First-principles data

formula; space group; theory; HV (empirical estimate) [GPa]; longitudinal sound velocity vl (polycrystalline) [km/s]; S-wave velocity of the polycrystalline material [km/s]; θD from the mean sound velocity [K]; experimental value
Al5BN6; P31m; PBEsol; 20.30; 11.01; 6.372; 990.7; -
InP (indium(III) phosphide); -; PET-OMAD-S (machine-learned potential); 4.776; 4.709; 2.577; 291.0; microindentation hardness = 540 kgf/mm², longitudinal speed of sound = 5.16 km/s, transverse speed of sound = 3.1 km/s, Debye temperature = 321 K (zincblende, 300 K)
Al₆NP₅; No. 157; PBEsol; 7.449; 8.108; 4.442; 559.5; -
Al₄AsSb₃; No. 215; PBEsol; 4.667; 4.900; 2.740; 300.4; -
BGa₃P₄; No. 215; PBEsol; 9.775; 6.780; 4.003; 507.0; -
B4P3N; P-43m; GFN1-xTB (tight binding); 24.13; 11.64; 7.281; 1096; -
InSb (indium(III) antimonide); -; PET-OMAD-S (machine-learned potential); 3.530; 3.750; 2.029; 206.9; hardness = 230 kgf/mm² (zincblende), longitudinal speed of sound = 3.8 km/s, transverse speed of sound = 1.91 km/s (293 K), Debye temperature = 203 K
zinc-blende GeSn; -; PBEsol; 4.680; 4.116; 2.358; 255.3; -